DFT results

Compound; Space group; System; Method; Remark; Result; experiment
PtPBr; P3m1; Ge_{P} defect, 1 in 9; r2SCAN+rVV10; -; density of states within about 0.4 eV of the Fermi level 0.168 states/eV per atom; -
wurtzite AlP(11-20) slab; P63mc; 11.7 Å film; DFT (r2SCAN); -; ionization energy 6.0 eV; -
L21 NbNi2Al; -; -; DFT (PBEsol); -; volume 13 Å³ per atom; -
Ta2NbGe6; C222; -; MACE-MPA-0 (machine-learned potential); -; "shear modulus (Hill average) 116.3 GPa; Young's modulus (Hill average) 288.5 GPa; Poisson's ratio (Hill average) 0.240; longitudinal speed of sound in a polycrystal 5.796 km/s; transverse speed of sound in a polycrystal 3.390 km/s; elastic Debye temperature 442.0 K"; -
zinc-blende InP; F-43m; (110) surface, 6.2 Å film; HSEsol; -; ionization energy 5.6 eV; ionisation energy 5.69 eV ((110) face, photothreshold)
WSiC2; P63mc; Ga_{Si} defect, 1 in 8; DFT (PBE); -; "lattice constant a 3.134 Å; lattice constant c 11.24 Å; mean distance from the doped site to its 4 nearest neighbours 2.074 Å; change in volume per atom 1.516 %"; -
In3GaSbP3; R3m; -; DFT (LDA); -; "longitudinal speed of sound in a polycrystal 4.592 km/s; transverse speed of sound in a polycrystal 2.491 km/s; elastic Debye temperature 281.3 K"; -
MnFe2Co; P4mm; (110) surface, 6.0 Å film; DFT (r2SCAN); -; work function 4.7 eV; -
LaI3; R-3; two-dimensional crystal, 1 layer; vdW-DF-cx; -; electron affinity 3.8 eV; -
In2PSb; R3m; (11-20) surface, 8.8 Å film; PET-OMAD-S (machine-learned potential); -; surface energy 0.4 J/m²; -
WMoTe4; Cm; sheet, 3 layers; HSE06@PBE; doubtful; electron affinity 3.6 eV; -
TaNSe(010) slab; P21/c; 8.6 Å film; DFT (LDA); doubtful: the gap is so narrow that the bands may be crossed or inverted; calculated band gap 0.1 eV; -
Al3PAs2; Cm; -; DFT (PBE); -; "lattice constant a 6.921 Å; lattice constant b 12.00 Å; lattice constant c 3.998 Å; density 3.206 g/cm³; mean distance to the nearest neighbour 2.419 Å; mean distance from P to its 4 nearest neighbours 2.398 Å"; -
WRuO4(100) slab; Cmmm; 10.1 Å film; DFT (PBE); -; work function 5.5 eV; -
Ti2N2O(010) slab; Cmc21; 6.0 Å film; DFT (LDA); -; ionization energy 5.1 eV; -
Pd4S(100) slab; P-421c; 7.7 Å film; DFT (PBEsol); -; density of states within about 0.2 eV of the Fermi level 0.634 states/eV per atom; -